| Crystal | Space group | System | Functional | Remark | Result |
|---|---|---|---|---|---|
| wurtzite aluminum nitride | P6$_{3}$mc | Be-for-Al substitution, charge 0, spin 1/2, about C3v symmetry, nucleus: N with 1 Be at 1.72 Å and 3 Al at 1.89 to 1.91 Å, 3.23 Å from the atom with the most spin, mean of 3 alike | DD-PBE0 on HSE06 geometries | - | ¹⁴N Fermi contact hyperfine constant 2.17 MHz; ¹⁴N dipolar HFCC A$_{dip}$ (A∥ = A$_{iso}$ + 2A_dip) 1.46 MHz; ¹⁴N nuclear quadrupole coupling constant -0.39 MHz; ∫(ρ↑ − ρ↓) dV over the atom's Voronoi cell 0.025 electrons |
| h-boron nitride | P6$_{3}$/mmc | N-on-B antisite next to a N-on-B antisite, at the measured lattice, charge -1, spin 1/2, about C1 symmetry, nucleus: N with 3 N at 1.40 to 1.46 Å, part of the defect, 2.74 Å from the atom with the most spin | r2SCAN on HSE06 geometries | a lower, rearranged state exists; in a test radical the isotropic part was over 25% off the all-electron value | ¹⁴N Fermi contact hyperfine constant 12.5 MHz; ¹⁴N dipolar HFCC A$_{dip}$ (A∥ = A$_{iso}$ + 2A_dip) 0.51 MHz |
| wurtzite gallium nitride | P6$_{3}$mc | Sr-for-Ga substitution, charge 0, spin 1/2, about Cs symmetry, nucleus: N with 4 Ga at 1.92 to 1.96 Å, 2.82 Å from the atom with the most spin, mean of 2 alike | r2SCAN on HSE06 geometries | in a test radical the isotropic part was over 25% off the all-electron value | ¹⁴N Fermi contact hyperfine constant 4.69 MHz; ¹⁴N dipolar HFCC A$_{dip}$ (A∥ = A$_{iso}$ + 2A_dip) 3.19 MHz |